Task: estimate the r²SCAN result for MoLiO2 [P-1].
Answer: flatness of the equilibrium crystal habit 1.52 and area fraction of the dominant facet family in the Wulff shape 34 %

Task: estimate the r2SCAN+rVV10 result for Cu2CdGeTe2Se2 [C2].
Answer: flatness of the equilibrium crystal habit 1.15, area fraction of the dominant facet family in the Wulff shape 19 % and ⟨γ⟩_Wulff 0.516 J/m²

Task: estimate the r²SCAN result for Pb2Ca3O7 [Cmc2_1].
Answer: flatness of the equilibrium crystal habit 1.016, area fraction of the dominant facet family in the Wulff shape 28 % and ⟨γ⟩_Wulff 1.05 J/m²

Task: estimate the r2SCAN+rVV10 result for Ga2TeSe2 [I4_1md] (remark: with most of the surface rearranged).
Answer: flatness of the equilibrium crystal habit 1 and ⟨γ⟩_Wulff 0.59 J/m²

Task: estimate the r2SCAN+rVV10 result for Ba3SrZn2W2O12 [R3m].
Answer: flatness of the equilibrium crystal habit 1

Task: estimate the r2SCAN+rVV10 result for NbTe5 [Cmcm].
Answer: flatness of the equilibrium crystal habit 1.75, area fraction of the dominant facet family in the Wulff shape 45 %, ⟨γ⟩_Wulff 0.24 J/m², formation energy of a 5 nm nanoparticle -0.188 eV atom⁻¹ and Wulff crystal sphericity 0.81

Task: estimate the r2SCAN+rVV10 result for CdHgSeS [R3m].
Answer: flatness of the equilibrium crystal habit 1 and Wulff crystal sphericity 0.90

Task: estimate the r²SCAN result for Co10Sr12O27 [P1] (remark: with most of the surface rearranged).
Answer: flatness of the equilibrium crystal habit 1.07, area fraction of the dominant facet family in the Wulff shape 17 %, ⟨γ⟩_Wulff 0.88 J/m² and formation energy of a 5 nm nanoparticle -2.111 eV atom⁻¹

Task: estimate the r2SCAN+rVV10 result for Hg2AgBS4 [Pmn2_1].
Answer: flatness of the equilibrium crystal habit 1.01, area fraction of the dominant facet family in the Wulff shape 29 % and ⟨γ⟩_Wulff 0.405 J/m²

Task: estimate the r2SCAN+rVV10 result for InCdSbTe [R3m].
Answer: flatness of the equilibrium crystal habit 1 and ⟨γ⟩_Wulff 0.465 J/m²

Q: What does r2SCAN+rVV10 give for WMg3N4 [Pmn2_1]?
A: The flatness of the equilibrium crystal habit is 1.161 and the ⟨γ⟩_Wulff is 1.62 J/m².

Q: What does r2SCAN+rVV10 give for Te2SeO7 [Pmn2_1]?
A: The flatness of the equilibrium crystal habit is 1.52, the area fraction of the dominant facet family in the Wulff shape is 43 %, the ⟨γ⟩_Wulff is 0.51 J/m² and the formation energy of a 5 nm nanoparticle is -0.870 eV atom⁻¹.

Task: estimate the r2SCAN+rVV10 result for SnBa4S5 [I4].
Answer: flatness of the equilibrium crystal habit 1, ⟨γ⟩_Wulff 0.439 J/m² and formation energy of a 5 nm nanoparticle -1.919 eV atom⁻¹

Q: What does r2SCAN+U give for NiCeTeO6 [P4_2nm]?
A: The flatness of the equilibrium crystal habit is 1 and the ⟨γ⟩_Wulff is 1.09 J/m².

Task: estimate the r²SCAN result for Zn2InPN4 [Pmn21].
Answer: flatness of the equilibrium crystal habit 1.3, area fraction of the dominant facet family in the Wulff shape 34 % and ⟨γ⟩_Wulff 1.61 J/m²

Task: estimate the r2SCAN+rVV10 result for SnAg2Te2S [Cmc2_1].
Answer: flatness of the equilibrium crystal habit 1.5, area fraction of the dominant facet family in the Wulff shape 39 % and ⟨γ⟩_Wulff 0.322 J/m²

Task: estimate the r2SCAN+rVV10 result for ZnAlSbTe [R3m].
Answer: flatness of the equilibrium crystal habit 1

Q: What does r2SCAN+rVV10 give for GaInAsP [R3m]?
A: The flatness of the equilibrium crystal habit is 1 and the ⟨γ⟩_Wulff is 0.72 J/m².

Task: estimate the r2SCAN+rVV10 result for wurtzite GaSb [P6_3mc].
Answer: flatness of the equilibrium crystal habit 1 and ⟨γ⟩_Wulff 0.65 J/m²

Q: What does r²SCAN give for DyHfF7 [P21]?
A: The flatness of the equilibrium crystal habit is 1.662, the area fraction of the dominant facet family in the Wulff shape is 46 % and the ⟨γ⟩_Wulff is 0.50 J/m².

Task: estimate the r2SCAN+rVV10 result for ZnCd2Se3 [Imm2].
Answer: flatness of the equilibrium crystal habit 1.008

Q: What does r²SCAN give for CrScO3 [R3c]?
A: The flatness of the equilibrium crystal habit is 1.

Task: estimate the r2SCAN+rVV10 result for Ga5CuTe8 [C2].
Answer: flatness of the equilibrium crystal habit 1.055 and ⟨γ⟩_Wulff 0.51 J/m²

Task: estimate the r2SCAN+rVV10 result for SrAlSiN3 [P21].
Answer: flatness of the equilibrium crystal habit 1.525, area fraction of the dominant facet family in the Wulff shape 27 % and ⟨γ⟩_Wulff 1.93 J/m²

Q: What does r2SCAN+rVV10 give for In2Zn3Se6 [R3]?
A: The flatness of the equilibrium crystal habit is 1 and the ⟨γ⟩_Wulff is 0.61 J/m².

Q: What does r²SCAN give for BaY2NiO5 [Immm]?
A: The flatness of the equilibrium crystal habit is 1.02, the ⟨γ⟩_Wulff is 1.15 J/m² and the formation energy of a 5 nm nanoparticle is -2.929 eV atom⁻¹.

Q: What does r²SCAN give for VCuLiO4 [Imma]?
A: The flatness of the equilibrium crystal habit is 1.55, the area fraction of the dominant facet family in the Wulff shape is 42 %, the ⟨γ⟩_Wulff is 0.718 J/m² and the formation energy of a 5 nm nanoparticle is -1.966 eV atom⁻¹.

Task: estimate the r2SCAN+rVV10 result for Ag2GeTe2S [Cmc2_1].
Answer: flatness of the equilibrium crystal habit 1.483, area fraction of the dominant facet family in the Wulff shape 33 % and ⟨γ⟩_Wulff 0.31 J/m²

Task: estimate the r2SCAN+rVV10 result for wurtzite-derived Mg2PN3.
Answer: flatness of the equilibrium crystal habit 1.042, ⟨γ⟩_Wulff 1.94 J/m² and formation energy of a 5 nm nanoparticle -1.002 eV atom⁻¹

Task: estimate the r2SCAN+rVV10 result for NaCu3Se2 [C2/m].
Answer: flatness of the equilibrium crystal habit 1.41, area fraction of the dominant facet family in the Wulff shape 30 %, ⟨γ⟩_Wulff 0.51 J/m², formation energy of a 5 nm nanoparticle -0.358 eV atom⁻¹ and Wulff crystal sphericity 0.91

Q: What does r²SCAN give for NbCoBa4O8 [Cmmm]?
A: The flatness of the equilibrium crystal habit is 1.42, the area fraction of the dominant facet family in the Wulff shape is 37 %, the ⟨γ⟩_Wulff is 0.68 J/m², the formation energy of a 5 nm nanoparticle is -2.684 eV atom⁻¹ and the Wulff crystal sphericity is 0.88.

Q: What does r²SCAN give for V4YbO8 [P2_1/c]?
A: The flatness of the equilibrium crystal habit is 1.1, the area fraction of the dominant facet family in the Wulff shape is 22 %, the ⟨γ⟩_Wulff is 1.24 J/m² and the formation energy of a 5 nm nanoparticle is -2.762 eV atom⁻¹.